* Rb2PtI6 (I4/m): r2SCAN+rVV10 magnetization M 0.00 μB per atom
* AgAlSn2P4 (I-4): r2SCAN+rVV10 magnetization M 0.00 μB per atom
* TaOICl (C2/m): r2SCAN+rVV10 magnetization M 0.00 μB per atom
* MgNH (P4/nmm): vdW-DF-cx magnetization M 0.00 μB per atom
* TlZnCrO4(OH) (Pnma): r2SCAN+rVV10 magnetization M 0.00 μB per atom
* NbSe4 (Pccm): r2SCAN magnetization M 0.00 μB per atom
* LiZnSi (P-6m2): r2SCAN+rVV10 magnetization M 0.00 μB per atom
* 1T-Nb2CS2 (P-3m1): optB86b-vdW magnetization M 0.00 μB per atom
* LiAlOS (P4/nmm): r2SCAN magnetization M 0.00 μB per atom
* Cu2ThTe3 (Cmcm): r2SCAN+rVV10 magnetization M 0.00 μB per atom
* Bi4Te2S (R-3m): optB86b-vdW magnetization M 0.00 μB per atom
* Li2ZnGeS4 (Pmn21): r2SCAN magnetization M 0.00 μB per atom
* TlSnCl3 (Cc): r2SCAN+rVV10 magnetization M 0.00 μB per atom
* K2TlSbS3 (P213): PBEsol magnetization M 0.00 μB per atom
* GePBr7 (R3): r2SCAN+rVV10 magnetization M 0.00 μB per atom
* Li2GeTeO6 (R3): vdW-DF-cx magnetization M 0.00 μB per atom
* Ac3GaN (Pnma): r2SCAN magnetization M 0.00 μB per atom
* CaSc2B6 (P6/mmm): r2SCAN magnetization M 0.00 μB per atom
* RbTaB6O12 (P213): r2SCAN+rVV10 magnetization M 0.00 μB per atom
* Ag2SO4 (Ccce): r2SCAN+D4 magnetization M 0.00 μB per atom
* CaBeAsF (P4/nmm): r2SCAN magnetization M 0.00 μB per atom
* Cs2MgI2Br2 (I4/mmm): r2SCAN+rVV10 magnetization M 0.00 μB per atom
* AlB2-type MnB2: r2SCAN magnetization M 0.00 μB per atom [experiment: saturation moment per atom 0.19 μB (per Mn atom, corrected for Mn3B4 impurity)]
* LiCuAl2 (Cmmm): r2SCAN magnetization M 0.00 μB per atom